Computed values

Calculations on Al2 Cu1 Pt1 (P4mm) (at the lattice parameters of NiCuAl$_{2}$) with PBE yield an avg. NN distance r$_{NN}$ of 2.489 angstrom and a ⟨d$_{NN}$⟩ (Pt site, 10-fold coordination) of 2.616 angstrom.
With PBEsol, we obtain for K2 Nb1 O6 Ta1 (P4/mmm) (strained +3.6% in shear between [001] and [100]) an avg. NN distance r$_{NN}$ of 2.147 angstrom, a minimum distance from O to its nearest neighbors of 1.992 angstrom and a longest O–X distance (X = first-shell neighbor) of 1.997 angstrom.
With PBEsol, we obtain for In2Ga2Al3P7 (I-4m2) (-3% uniaxial strain along [001], other dimensions held) an avg. NN distance r$_{NN}$ of 2.370 angstrom, a minimum distance from P to its nearest neighbors of 2.346 angstrom and a longest P–X distance (X = first-shell neighbor) of 2.491 angstrom.
Calculations on CuPt-ordered In$_{2}$PAs (+1% axial strain along [0001] at fixed cross-section) with PBEsol yield an avg. NN distance r$_{NN}$ of 2.580 angstrom, a minimum distance from P to its nearest neighbors of 2.562 angstrom and a longest P–X distance (X = first-shell neighbor) of 2.579 angstrom.
Calculations on Ag1 K5 Te3 (P$\bar{6}$2m) (at the lattice parameters of K$_{5}$AgSe$_{3}$) with PBEsol yield an avg. NN distance r$_{NN}$ of 3.024 angstrom and an average distance from the Te site to its first coordination shell of 2.660 angstrom.
Calculations on Al1 Ga1 Ti2 (Pmm2) (+3% axial strain along [100] at fixed cross-section) with LDA yield an avg. NN distance r$_{NN}$ of 2.754 angstrom, a minimum distance from Ti to its nearest neighbors of 2.746 angstrom and a longest Ti–X distance (X = first-shell neighbor) of 2.845 angstrom.
Calculations on Co1 Ge4 Ni1 (R$\bar{3}$m) (at the lattice parameters of CoNiSi$_{4}$) with LDA yield an avg. NN distance r$_{NN}$ of 2.286 angstrom and an average distance from the Ge site to its first coordination shell of 2.445 angstrom.
Calculations on a 2D form of S3 Sc4 Se3 with PBE yield an avg. NN distance r$_{NN}$ of 2.574 angstrom, a height difference Δz between the highest and lowest atoms of 6.325 angstrom, a lattice parameter a of 3.807 angstrom, a unit cell dimension b of 6.592 angstrom and a ⟨d$_{NN}$⟩ (Sc site, 6-fold coordination) of 2.679 angstrom.
With PBEsol, we obtain for a 2D form of Cu1 O1 (at the lattice parameters of SnO) an avg. NN distance r$_{NN}$ of 1.911 angstrom, a height difference Δz between the highest and lowest atoms of 0.548 angstrom and a ⟨d$_{NN}$⟩ (Cu site, 4-fold coordination) of 1.911 angstrom.
Calculations on Co1 Cu1 Ni1 (I4mm) (+1% axial strain along [110] at fixed cross-section) with PBEsol yield an avg. NN distance r$_{NN}$ of 2.431 angstrom, a minimum distance from Cu to its nearest neighbors of 2.477 angstrom and a longest Cu–X distance (X = first-shell neighbor) of 2.531 angstrom.
With PBE, we obtain for Ga1 Mn1 (P4/mmm) (at the lattice parameters of TiGa) an avg. NN distance r$_{NN}$ of 2.814 angstrom and a ⟨d$_{NN}$⟩ (Mn site, 12-fold coordination) of 2.815 angstrom.
Calculations on S1 Se1 W1 (P$\bar{6}$m2) with PBE+D3(BJ) yield an avg. NN distance r$_{NN}$ of 2.473 angstrom, a lattice parameter a of 3.214 angstrom, a lattice parameter c of 12.46 angstrom and a ⟨d$_{NN}$⟩ (W site, 6-fold coordination) of 2.473 angstrom.
Calculations on Mo1 O9 W2 (Cmmm) (strained +1.5% in shear between [001] and [010]) with PBEsol yield an avg. NN distance r$_{NN}$ of 1.901 angstrom, a minimum distance from O to its nearest neighbors of 1.897 angstrom and a longest O–X distance (X = first-shell neighbor) of 1.908 angstrom.
Calculations on Ni1 Pt1 Si2 (Pm) (strained +1.5% in shear between [100] and [010]) with PBEsol yield an avg. NN distance r$_{NN}$ of 2.358 angstrom, a minimum distance from Ni to its nearest neighbors of 2.315 angstrom and a longest Ni–X distance (X = first-shell neighbor) of 3.031 angstrom.
Calculations on Ca2RuTaO6 (P4/mmm) (on the lattice of Sr2RuTaO6) with PBEsol yield an avg. NN distance r$_{NN}$ of 2.099 angstrom and a ⟨d$_{NN}$⟩ (Ca site, 12-fold coordination) of 2.826 angstrom.
Calculations on As1 F4 I1 (P4/nmm) (at the lattice parameters of PF$_{4}$I) with PBE+D3(BJ) yield an avg. NN distance r$_{NN}$ of 2.017 angstrom and a ⟨d$_{NN}$⟩ (As site, 4-fold coordination) of 1.738 angstrom.
With PBEsol, we obtain for Fe1 H6 Mg1 Sr1 (F$\bar{4}$3m) (at the lattice parameters of BaMgFeH$_{6}$) an avg. NN distance r$_{NN}$ of 1.808 angstrom and a ⟨d$_{NN}$⟩ (Sr site, 12-fold coordination) of 2.561 angstrom.
Calculations on Ca3SnO (Pm-3m) (on the lattice of Sr3SnO) with PBEsol yield an avg. NN distance r$_{NN}$ of 2.756 angstrom and a ⟨d$_{NN}$⟩ (Ca site, 2-fold coordination) of 2.545 angstrom.
Calculations on Ge7Si5 (Cm) (+1.5% shear strain between [001] and [010]) with PBEsol yield an avg. NN distance r$_{NN}$ of 2.390 angstrom, a minimum distance from Ge to its nearest neighbors of 2.395 angstrom and a longest Ge–X distance (X = first-shell neighbor) of 2.466 angstrom.
Calculations on O2 Ti1 (P4$_{2}$/nmc) (at the lattice parameters of HfO$_{2}$) with PBE yield an avg. NN distance r$_{NN}$ of 1.960 angstrom and a ⟨d$_{NN}$⟩ (Ti site, 4-fold coordination) of 1.960 angstrom.
Calculations on Br5 Ge2 K1 (I4/mcm) (at the lattice parameters of KSn$_{2}$Br$_{5}$) with r2SCAN yield an avg. NN distance r$_{NN}$ of 2.690 angstrom and a ⟨d$_{NN}$⟩ (Ge site, 8-fold coordination) of 3.213 angstrom.
Calculations on B19 TiPt (at the lattice parameters of MoPt) with PBEsol yield an avg. NN distance r$_{NN}$ of 2.677 angstrom and a ⟨d$_{NN}$⟩ (Ti site, 12-fold coordination) of 2.770 angstrom.
With PBEsol, we obtain for C1 Hf4 P4 (I4/mmm) (-3.6% biaxial (001) strain at constant perpendicular cell length) an avg. NN distance r$_{NN}$ of 2.363 angstrom, a minimum distance from Hf to its nearest neighbors of 2.195 angstrom and a longest Hf–X distance (X = first-shell neighbor) of 2.454 angstrom.
With PBE, we obtain for Hf1 O4 Si1 (Cmmm) (-3% biaxial (001) strain at constant perpendicular cell length) an avg. NN distance r$_{NN}$ of 1.822 angstrom, a minimum distance from Hf to its nearest neighbors of 2.020 angstrom and a longest Hf–X distance (X = first-shell neighbor) of 2.041 angstrom.
With PBEsol, we obtain for Pt4 S4 Se1 Te3 (R3m) (at the lattice parameters of Sn$_{4}$S$_{4}$SeTe$_{3}$) an avg. NN distance r$_{NN}$ of 2.495 angstrom and an average distance from the Pt site to its first coordination shell of 2.525 angstrom.
With PBE, we obtain for a 2D form of Au1 Cl1 (in-plane ε$_{xx}$ = ε$_{yy}$ = -1%) (remark: doubtful) an avg. NN distance r$_{NN}$ of 2.369 angstrom, a height difference Δz between the highest and lowest atoms of 3.636 angstrom, a minimum distance from Cl to its nearest neighbors of 2.369 angstrom and a longest Cl–X distance (X = first-shell neighbor) of 2.369 angstrom.
With PBEsol, we obtain for Ga1 In1 O6 Y2 (P$\bar{6}$m2) (at the lattice parameters of Sc$_{2}$InGaO$_{6}$) an avg. NN distance r$_{NN}$ of 2.004 angstrom and a ⟨d$_{NN}$⟩ (Y site, 6-fold coordination) of 2.207 angstrom.
With PBE+D3(BJ), we obtain for Br1 Ca2 I3 (P3m1) (at the lattice parameters of Pb$_{2}$BrI$_{3}$) an avg. NN distance r$_{NN}$ of 3.088 angstrom and a ⟨d$_{NN}$⟩ (Ca site, 6-fold coordination) of 3.105 angstrom.
With PBE, we obtain for As3 In8 P5 (Pm) (+2.4% axial strain along [100] at fixed cross-section) an avg. NN distance r$_{NN}$ of 2.610 angstrom, a minimum distance from As to its nearest neighbors of 2.664 angstrom and a longest As–X distance (X = first-shell neighbor) of 2.706 angstrom.
With PBE, we obtain for Ru2 W1 (Fd$\bar{3}$m) (at the lattice parameters of TaRu$_{2}$) an avg. NN distance r$_{NN}$ of 2.693 angstrom and a ⟨d$_{NN}$⟩ (W site, 16-fold coordination) of 3.019 angstrom.
Calculations on NbSiC2 (R3m) (+1.5% uniaxial strain along [1-100], other dimensions held) with PBEsol yield an avg. NN distance r$_{NN}$ of 1.963 angstrom, a minimum distance from Nb to its nearest neighbors of 2.045 angstrom and a longest Nb–X distance (X = first-shell neighbor) of 2.161 angstrom.
With PBE+D3(BJ), we obtain for Nb1 O4 W1 (P$\bar{6}$m2) (-3% biaxial (0001) strain at constant perpendicular cell length) an avg. NN distance r$_{NN}$ of 2.033 angstrom, a minimum distance from W to its nearest neighbors of 2.035 angstrom and a longest W–X distance (X = first-shell neighbor) of 2.035 angstrom.